h-BN, vacancy-vacancy pair (VN–VB), at the measured lattice, charge -1, spin 1/2, about C2v symmetry, nucleus: B with 3 N at 1.44 to 1.47 Å, 2.87 Å from the atom with the most spin, mean of 2 alike
functional: hybrid DFT (HSE06)
remark: in a test radical the isotropic part was over 25% off the all-electron value
principal ¹¹B hyperfine coupling constant of smallest magnitude: 0.01 MHz
middle ¹¹B hyperfine tensor eigenvalue (ordered by magnitude): -1.75 MHz
¹¹B hyperfine tensor eigenvalue of largest magnitude: -2.51 MHz
core-polarization correction to the ¹¹B Fermi-contact hyperfine coupling: 0.25 MHz

diamond cubic Si, vacancy-boron pair (VSi–BSi), charge -1, spin 1, about C3v symmetry, nucleus: B with 3 Si at 2.04 Å, part of the defect, 4.16 Å from the atom with the most spin
functional: hybrid DFT (HSE06)
remark: in a test radical the isotropic part was over 25% off the all-electron value
principal ¹¹B hyperfine coupling constant of smallest magnitude: -0.41 MHz
middle ¹¹B hyperfine tensor eigenvalue (ordered by magnitude): -0.41 MHz
¹¹B hyperfine tensor eigenvalue of largest magnitude: -1.33 MHz
core-polarization correction to the ¹¹B Fermi-contact hyperfine coupling: -0.03 MHz

3C-SiC in F-43m, B on C's site, 3C polytype, charge 0, spin 1/2, about C1 symmetry, nucleus: B with 4 Si at 1.92 to 2.02 Å, part of the defect and with the most spin
functional: hybrid DFT (HSE06)
remark: in a test radical the isotropic part was over 25% off the all-electron value
principal ¹¹B hyperfine coupling constant of smallest magnitude: -14.9 MHz
middle ¹¹B hyperfine tensor eigenvalue (ordered by magnitude): -15.2 MHz
¹¹B hyperfine tensor eigenvalue of largest magnitude: 55.0 MHz
core-polarization correction to the ¹¹B Fermi-contact hyperfine coupling: -30.0 MHz

α-quartz SiO2 in P3221, B on Si's site next to interstitial Cu, charge -1, spin 1/2, about C2 symmetry, nucleus: B with 4 O at 1.43 to 1.51 Å, part of the defect, 2.65 Å from the atom with the most spin
functional: hybrid DFT (HSE06)
remark: this charge is never the stable one; in a test radical the isotropic part was over 25% off the all-electron value
principal ¹¹B hyperfine coupling constant of smallest magnitude: 0.00 MHz
middle ¹¹B hyperfine tensor eigenvalue (ordered by magnitude): 0.27 MHz
¹¹B hyperfine tensor eigenvalue of largest magnitude: 1.02 MHz
core-polarization correction to the ¹¹B Fermi-contact hyperfine coupling: 0.12 MHz